Computed values

[r2SCAN meta-GGA] AuPdNiTi in I-4m2, tetragonal: formation energy per atom = -0.46 eV/atom
[r2SCAN meta-GGA] CuZr2As3 in P-4m2, tetragonal: formation energy per atom = -0.81 eV/atom
[r2SCAN meta-GGA] BaSrPd10 in Pmmm: formation energy per atom = -0.37 eV/atom
[r2SCAN meta-GGA] Al2In2La3 in C2/m, monoclinic: formation energy per atom = -0.56 eV/atom
[r2SCAN+rVV10] Hg2CuRbI6 in P1, triclinic: formation energy per atom = -0.55 eV/atom
[r2SCAN meta-GGA] Fe3Y2Si5 in Ibam, orthorhombic: formation energy per atom = -0.55 eV/atom
[r2SCAN+rVV10] TlLiNa2Cl6 in R3, rhombohedral: formation energy per atom = -1.65 eV/atom
[r2SCAN meta-GGA] ZnMn2C in P6_3/mmc, hexagonal: formation energy per atom = -0.08 eV/atom
[r2SCAN meta-GGA] ZnAg2Pt in P4/mmm, tetragonal: formation energy per atom = -0.19 eV/atom
[r2SCAN meta-GGA] TiPd4Zn2In in P4/mmm: formation energy per atom = -0.56 eV/atom
[r2SCAN meta-GGA] Rb3CdSn4 in Pmmn: formation energy per atom = -0.28 eV/atom
[r2SCAN meta-GGA] SnIn3Ir2Sr2 in Cm, monoclinic: formation energy per atom = -0.55 eV/atom